With r²SCAN, we obtain for YRh2Bi2 (Pmmn) a reflectance (450 nm) of 47 %, a reflectance (550 nm) of 51 %, a reflectance (633 nm) of 54 % and a reflectance (650 nm) of 55 %.
Calculations on orthorhombic Pd-Al compound PdAl7 (Cmcm) with r²SCAN yield a reflectance (450 nm) of 85 %, a reflectance (550 nm) of 85 %, a reflectance (633 nm) of 86 % and a reflectance (650 nm) of 87 %.
With r²SCAN, we obtain for HfRh2 (Cmmm) a reflectance (450 nm) of 50 %, a reflectance (550 nm) of 51 %, a reflectance (633 nm) of 53 % and a reflectance (650 nm) of 53 %.
Calculations on Sr2CoO4 (I4/mmm) with r2SCAN+U yield a reflectance (450 nm) of 26 %, a reflectance (550 nm) of 38 %, a reflectance (633 nm) of 27 % and a reflectance (650 nm) of 24 %.
With r2SCAN+rVV10, we obtain for La6Ge2AsS3 (C2/m) a reflectance (450 nm) of 31 %, a reflectance (550 nm) of 28 %, a reflectance (633 nm) of 29 % and a reflectance (650 nm) of 30 %.
With r²SCAN, we obtain for orthorhombic cobalt palladium selenide (CoPd2Se4) (Imma) a reflectance (450 nm) of 50 %, a reflectance (550 nm) of 53 %, a reflectance (633 nm) of 50 % and a reflectance (650 nm) of 50 %.
With r²SCAN, we obtain for cubic niobium aluminum carbide (Nb3Al3C) (Fd-3m) a reflectance (450 nm) of 47 %, a reflectance (550 nm) of 51 %, a reflectance (633 nm) of 54 % and a reflectance (650 nm) of 54 %.
Calculations on cubic Er-Mn-Ni compound ErMnNi4 (F-43m) with r²SCAN yield a reflectance (450 nm) of 54 %, a reflectance (550 nm) of 65 %, a reflectance (633 nm) of 68 % and a reflectance (650 nm) of 68 %.
Calculations on cubic zirconium indium nitride (Zr6In2N) (Fm-3m) with r²SCAN yield a reflectance (450 nm) of 55 %, a reflectance (550 nm) of 49 %, a reflectance (633 nm) of 44 % and a reflectance (650 nm) of 43 %.
With r²SCAN, we obtain for Cu3Zn2 (R-3m) a reflectance (450 nm) of 59 %, a reflectance (550 nm) of 62 %, a reflectance (633 nm) of 81 % and a reflectance (650 nm) of 83 %.
With r²SCAN, we obtain for tetragonal Zr5Si2Sb (I4/mcm) a reflectance (450 nm) of 44 %, a reflectance (550 nm) of 46 %, a reflectance (633 nm) of 45 % and a reflectance (650 nm) of 45 %.
With r²SCAN, we obtain for monoclinic Ni-Ag-Zn compound NiAgZn4 (C2/m) a reflectance (450 nm) of 60 %, a reflectance (550 nm) of 57 %, a reflectance (633 nm) of 58 % and a reflectance (650 nm) of 59 %.
With r²SCAN, we obtain for BaGa12Ge4 (Im-3) a reflectance (450 nm) of 67 %, a reflectance (550 nm) of 65 %, a reflectance (633 nm) of 66 % and a reflectance (650 nm) of 67 %.
Calculations on tetragonal yttrium ruthenium aluminum silicide (Y2Ru5AlSi2) (P4/mbm) with r²SCAN yield a reflectance (450 nm) of 46 %, a reflectance (550 nm) of 43 %, a reflectance (633 nm) of 42 % and a reflectance (650 nm) of 42 %.
With r2SCAN+rVV10, we obtain for hexagonal tin niobium telluride (SnNbTe2) (P-6m2) a reflectance (450 nm) of 42 %, a reflectance (550 nm) of 42 %, a reflectance (633 nm) of 47 % and a reflectance (650 nm) of 48 %.
Calculations on orthorhombic Li-Au-Cd compound Li6Au5Cd (Immm) with r²SCAN yield a reflectance (450 nm) of 81 %, a reflectance (550 nm) of 82 %, a reflectance (633 nm) of 79 % and a reflectance (650 nm) of 79 %.
With r²SCAN, we obtain for PtGe2 (P21/c) a reflectance (450 nm) of 46 %, a reflectance (550 nm) of 45 %, a reflectance (633 nm) of 49 % and a reflectance (650 nm) of 51 %.
With r²SCAN, we obtain for MoCrCoIr (Pmmm) a reflectance (450 nm) of 66 %, a reflectance (550 nm) of 66 %, a reflectance (633 nm) of 64 % and a reflectance (650 nm) of 64 %.
Calculations on hexagonal lanthanum palladium phosphide (LaPd6P4) (P-6m2) with r²SCAN yield a reflectance (450 nm) of 38 %, a reflectance (550 nm) of 44 %, a reflectance (633 nm) of 47 % and a reflectance (650 nm) of 49 %.
With r²SCAN, we obtain for tetragonal Ta-Nb-Mn-Ru compound TaNbMnRu (P4mm) a reflectance (450 nm) of 59 %, a reflectance (550 nm) of 55 %, a reflectance (633 nm) of 54 % and a reflectance (650 nm) of 54 %.
With r²SCAN, we obtain for orthorhombic Sc-Pd-Ag compound ScPdAg2 (Pmmn) a reflectance (450 nm) of 47 %, a reflectance (550 nm) of 44 %, a reflectance (633 nm) of 45 % and a reflectance (650 nm) of 44 %.
With r²SCAN, we obtain for hexagonal yttrium palladium antimonide (YPdSb) (P6_3mc) a reflectance (450 nm) of 50 %, a reflectance (550 nm) of 46 %, a reflectance (633 nm) of 45 % and a reflectance (650 nm) of 45 %.
Calculations on Au2Zn (Immm) with r²SCAN yield a reflectance (450 nm) of 63 %, a reflectance (550 nm) of 78 %, a reflectance (633 nm) of 82 % and a reflectance (650 nm) of 83 %.
Calculations on cubic Y-Nb-Al compound YNbAl4 (F-43m) with r²SCAN yield a reflectance (450 nm) of 54 %, a reflectance (550 nm) of 57 %, a reflectance (633 nm) of 56 % and a reflectance (650 nm) of 57 %.
With r²SCAN, we obtain for cubic Sc-Rh-Pt-Sn compound ScRhPtSn (F-43m) a reflectance (450 nm) of 40 %, a reflectance (550 nm) of 38 %, a reflectance (633 nm) of 40 % and a reflectance (650 nm) of 40 %.
With r²SCAN, we obtain for trigonal YBa3Sb2O9 (P-3m1) a reflectance (450 nm) of 11 %, a reflectance (550 nm) of 10 %, a reflectance (633 nm) of 12 % and a reflectance (650 nm) of 12 %.
With r²SCAN, we obtain for tetragonal Sr-Mg-Rh-Zn compound SrMg2RhZn (P4/mmm) a reflectance (450 nm) of 39 %, a reflectance (550 nm) of 42 %, a reflectance (633 nm) of 39 % and a reflectance (650 nm) of 39 %.
Calculations on tetragonal calcium bismuth antimonide (Ca4Bi2Sb) (I-42d) with r2SCAN+rVV10 yield a reflectance (450 nm) of 41 %, a reflectance (550 nm) of 35 %, a reflectance (633 nm) of 28 % and a reflectance (650 nm) of 26 %.
Calculations on Mg2CuAl (P4mm) with r²SCAN yield a reflectance (450 nm) of 81 %, a reflectance (550 nm) of 80 %, a reflectance (633 nm) of 81 % and a reflectance (650 nm) of 81 %.
Calculations on orthorhombic Na-Hg-In compound NaHg6In (Cmmm) with r²SCAN yield a reflectance (450 nm) of 70 %, a reflectance (550 nm) of 62 %, a reflectance (633 nm) of 59 % and a reflectance (650 nm) of 59 %.
Calculations on rhombohedral Pd-Pt-Zn compound PdPt4Zn2 (R-3m) with r²SCAN yield a reflectance (450 nm) of 58 %, a reflectance (550 nm) of 63 %, a reflectance (633 nm) of 68 % and a reflectance (650 nm) of 69 %.
With r²SCAN, we obtain for tetragonal RhSrPF (P4/nmm) a reflectance (450 nm) of 30 %, a reflectance (550 nm) of 33 %, a reflectance (633 nm) of 26 % and a reflectance (650 nm) of 24 %.